Simulation summary

Crystal  Case  Functional  Remark  Electric quadrupole coupling constant C_Q of the O-17 nucleus [MHz]
amorphous InGaZnO4 with a low mass density of 4.75 g cm⁻³  O atom (bonded to 1 Ga and 2 Zn; 3.47 Å from the defect) at interstitial H (charge -1; as a hydroxyl; nearest metals Ga at 2.3 Å, Zn at 2.5 Å, Ga at 2.7 Å, Ga at 2.8 Å and Zn at 3.0 Å)  HSE06 on r2SCAN geometries  such values missed their lab check; a learned potential made the glass; it may ionize in a larger cell; metals trap two of the electrons, and in HSE06 such forms are almost never as stable as charge +1; includes a lasting rearrangement of the glass  3.87